lanthanum disilicide (LaSi₂) (space group #191) by r2SCAN -> phonon-limited resistivity at 300 K 31.6 μΩ cm; vs measured: LaSi2 (tetragonal, I41/amd): resistivity = 236 μΩ cm
NiPdSi₂ (space group #26) by r2SCAN, from the optical spectrum -> plasma energy of the free electrons 5.13 eV